Calculated properties

## Ba₂SrCa in F4̄3m
LAK results
formation energy: 0.0 eV per atom

## Rb₃LuBrCl₅ in P1
DFT (r2SCAN) results
formation energy: -2.4 eV per atom

## Lu₂IrNi₃ in R3̄m
TM results
remark: doubtful: it includes the strain energy of another functional's geometry
formation energy: -0.6 eV per atom

## Bi₄AsPSe₃S in Cm
DFT (r2SCAN) results
formation energy: -0.3 eV per atom

## ScRhAg2 in I4/mmm
DFT-PBEsol results
formation energy: -0.4 eV per atom

## V₄AlSnC₂ in P6̄m2
r2SCAN+SOC results
formation energy: -0.5 eV per atom

## ScHf₃Zr₂ in P6̄2m
hybrid DFT (HSE06) results
remark: doubtful: it includes the strain energy of another functional's geometry
formation energy: 0.0 eV per atom

## ZrAl₂Si in I4̄m2
PBEsol+SOC results
formation energy: -0.5 eV per atom

## Fe₃PdP in Pm3̄m
DFT (r2SCAN) results
formation energy: 0.4 eV per atom

## TaNbWAg₃ in Pm
PET-OMat-S (machine-learned potential) results
formation energy: 0.4 eV per atom

## NbWMo₂Si₈ in Pmmm
optPBE-vdW results
formation energy: -0.3 eV per atom

## AlClBr₂ in P1
PET-MAD-S 1.6+D3(BJ) (machine-learned potential) results
formation energy: -1.6 eV per atom